Calculated properties

MACE-MPA-0 (machine-learned potential) predicts that Pb₅CdS₆ (lead cadmium sulfide) (C2/m) has a mean atomic volume of 26.2 Å³/atom.